Simulation summary

Within DFT-PBEsol, rhombohedral PdCo3GeSi3 (space group No. 146) is found to have a density of states within about 0.2 eV of the Fermi level of 0.442 states/eV per atom.
Within PET-OMAD-S (machine-learned potential), tetragonal Nb2TaP3 (space group No. 139) is found to have an energy of formation of -0.65 eV/atom.